1. YAgSn (P-6m2): rSCAN density of states within about 0.4 eV of the Fermi level 0.305 states/eV per atom
2. Ta (Im-3m): vdW-DF3-opt2 density of states within about 0.4 eV of the Fermi level 1.349 states/eV per atom
3. IrRhPt10 (I4/mmm), +3% biaxial strain in the (001) plane, other dimensions held: optB86b-vdW density of states within about 0.4 eV of the Fermi level 1.609 states/eV per atom
4. BaIr2O6 (P-31m): r²SCAN density of states within about 0.4 eV of the Fermi level 0.518 states/eV per atom
5. HfMoZrCN2 (Cmcm), at 8 GPa: optB88-vdW density of states within about 0.4 eV of the Fermi level 0.531 states/eV per atom
6. TaTi5C4Si2 (P3m1): SCAN density of states within about 0.4 eV of the Fermi level 0.291 states/eV per atom
7. Mo3ZrSe8 (P-3m1): GGA-PBEsol density of states within about 0.4 eV of the Fermi level 0.566 states/eV per atom
8. VMnAs (P4/nmm): HSE density of states within about 0.4 eV of the Fermi level 0.372 states/eV per atom, largest spin moment on one atom 4.208 μB
9. Hf3Pd3Cu2AuIn3 (Imm2): HSE density of states within about 0.4 eV of the Fermi level 0.315 states/eV per atom, energy of mixing from HfPdCuIn and HfPdAuIn in the F-43m structure 7.529 meV/atom
10. Ba6CoNi2Ge3 (Cm): BEEF-vdW density of states within about 0.4 eV of the Fermi level 0.906 states/eV per atom, spin polarisation near the Fermi level -14.52 %
11. Ru2CuPtO8 (Immm), -0.5% biaxial strain in the (100) plane: r²SCAN density of states within about 0.4 eV of the Fermi level 0.590 states/eV per atom, energy relative to the unstrained cell 0.513 meV/atom, mean in-plane stress, positive in tension -1.651 GPa
12. MgLa2 (P4/mmm): LDA density of states within about 0.4 eV of the Fermi level 1.177 states/eV per atom
13. W3Ta2Mo7 (Immm): SG4 density of states within about 0.4 eV of the Fermi level 0.486 states/eV per atom, energy of mixing from WMo3 and WTa3 in the Fm-3m structure -85.22 meV/atom
14. NbWIrO9 (P3m1): r²SCAN density of states within about 0.4 eV of the Fermi level 0.325 states/eV per atom
15. La5YAu4Zn2 (I4mm): AM05 density of states within about 0.4 eV of the Fermi level 0.904 states/eV per atom
16. ZrCu4Ga (F-43m): LDA density of states within about 0.4 eV of the Fermi level 0.592 states/eV per atom
17. Rh5Cd (P4/mmm): LDA density of states within about 0.4 eV of the Fermi level 1.283 states/eV per atom
18. LaYBiTe (Cm): r²SCAN+D3(BJ)-ATM density of states within about 0.4 eV of the Fermi level 0.470 states/eV per atom
19. Mg3Pd6Ag2Au (C2/m), +1.6% biaxial strain in the (001) plane, other dimensions held: GGA-PBEsol density of states within about 0.4 eV of the Fermi level 0.423 states/eV per atom, energy relative to the unstrained cell 7.564 meV/atom, mean in-plane stress, positive in tension 4.694 GPa
20. In6N2PAs3 (P3m1): r²SCAN density of states within about 0.4 eV of the Fermi level 0.085 states/eV per atom
21. Mg6La4CuAg (Fmm2): r²SCAN density of states within about 0.4 eV of the Fermi level 0.784 states/eV per atom
22. CoPd2Al3 (P4/mmm): r²SCAN+rVV10 density of states within about 0.4 eV of the Fermi level 0.363 states/eV per atom, spin polarisation near the Fermi level -1.82 %, largest spin moment on one atom 0.800 μB
23. In4AuSb4As (Imm2): GGA-PBEsol density of states within about 0.4 eV of the Fermi level 0.405 states/eV per atom, shear modulus (Hill average) 8.32 GPa, Young's modulus (Hill average) 23.59 GPa, highest zone-centre vibration of the computed cell 208.1 cm⁻¹, energy of mixing from In4AuSb5 and In4AuAs5 in the Imm2 structure 14.64 meV/atom, Poisson's ratio (Hill average) 0.418
24. TiTe2 (Fd-3m): rSCAN density of states within about 0.4 eV of the Fermi level 0.451 states/eV per atom